Simulation summary

PET-OMat-S (machine-learned potential) gives HgCd2Te3 [P-4m2] an average κL at room temperature of 1.501 W/(m K), a lattice contribution to the thermal conductivity normal to the c axis at room temperature of 1.586 W/(m K), a κph ∥ c at room temperature of 1.332 W/(m K) and an average κL at room temperature (isotopically pure) of 1.508 W/(m K). vdW-DF3-opt2 predicts that GaIn4As5 [Imm2] (remark: doubtful: it includes the strain energy of another functional's geometry) has a heat of formation of -0.20 eV per atom.